Calculated properties

C₂₀H₂₃N₃O₇ [P1]
functional: r2SCAN+rVV10
electron density of states mass: 5.7 m_e
effective density of conduction states at 300 K: 3.4e+20 per cm³
distance to the next conduction band: 0.63 eV
hole mass: 16 m_e
hole density of states mass: 8.9 m_e
effective density of valence states at 300 K: 6.6e+20 per cm³

geikielite (MgTiO3) [R-3]
functional: r2SCAN
electron density of states mass: 18 m_e
effective density of conduction states at 300 K: 2e+21 per cm³
distance to the next conduction band: 0.03 eV
hole mass: 4.0 m_e
hole density of states mass: 15 m_e
effective density of valence states at 300 K: 1.5e+21 per cm³